Simulation summary

At the r2SCAN level, the (001) surface of inverse spinel CuGa2O4 in Imma (ending in half a plane of Ga over 2 O) shows an unoccupied surface-state depth (Ec − Ess) of 0.32 eV and a half the trace of the surface stress tensor (tensile positive) of -0.3 N/m.
At the r2SCAN+U level, the (10-14) face of CoMnO3 (cobalt manganese oxide) in R-3 (terminated by O over 2 O) shows an unoccupied surface-state depth (Ec − Ess) of 0.31 eV and a half the trace of the surface stress tensor (tensile positive) of 2.4 N/m.
According to r2SCAN, the Y2SiO4S (010) surface in Pbcm (terminated by Y over 2 O) has an unoccupied surface-state depth (Ec − Ess) of 0.59 eV and a half the trace of the surface stress tensor (tensile positive) of -2.6 N/m.
At the r2SCAN+U level, the (001) surface of SrAg2MnV2O8 in C2/c (ending in half a plane of SrO2 over V, O, AgO, O, Mn, O, AgO, O, V, SrO2 and V) shows an unoccupied surface-state depth (Ec − Ess) of 0.19 eV and a half the trace of the surface stress tensor (tensile positive) of 1.6 N/m.
According to r2SCAN, the (100) face of TlTaS3 (thallium tantalum sulfide) in Pnma (terminated by Tl (out of TlS) over S, half a layer of S, Ta, TlS, S (out of TlS) and Ta) has an unoccupied surface-state depth (Ec − Ess) of 0.29 eV and a half the trace of the surface stress tensor (tensile positive) of 0.1 N/m.
According to r2SCAN, the BaRh2P4O14 (001) surface in P-1 (terminated by O over O) has an unoccupied surface-state depth (Ec − Ess) of 1.07 eV and a half the trace of the surface stress tensor (tensile positive) of 0.8 N/m.
According to r2SCAN, the CdSbS2Br (100) surface in C2/m (terminated by Sb over S) has an unoccupied surface-state depth (Ec − Ess) of 0.80 eV and a half the trace of the surface stress tensor (tensile positive) of -0.1 N/m.
At the r2SCAN+U level, the monoclinic CoBa2Si2O7 (110) surface (terminated by O over O and Si) shows an unoccupied surface-state depth (Ec − Ess) of 0.58 eV and a half the trace of the surface stress tensor (tensile positive) of 0.7 N/m.
At the r2SCAN level, the (001) surface of orthorhombic Ag2SO4 in Fddd (ending in 2 O over Ag2S) shows an unoccupied surface-state depth (Ec − Ess) of 0.14 eV and a half the trace of the surface stress tensor (tensile positive) of 1.9 N/m.
At the r2SCAN level, the (11-20) face of MgCN2 (magnesium carbodiimide) in R-3m (terminated by MgCN2 over MgCN2) shows an unoccupied surface-state depth (Ec − Ess) of 0.20 eV and a half the trace of the surface stress tensor (tensile positive) of 0.2 N/m.
According to r2SCAN, the Ca3Ge2P4 (100) surface in P21/c (terminated by Ca (out of CaGe) over half a layer of P, Ge, 2 Ca, Ge (out of CaGe) and P) has an unoccupied surface-state depth (Ec − Ess) of 0.56 eV and a half the trace of the surface stress tensor (tensile positive) of 0.0 N/m.
According to r2SCAN+rVV10, the (101) face of CdBeTe2 (cadmium beryllium telluride) in I-42d (terminated by half a layer of Te over Cd) has an unoccupied surface-state depth (Ec − Ess) of 0.10 eV and a half the trace of the surface stress tensor (tensile positive) of 0.2 N/m.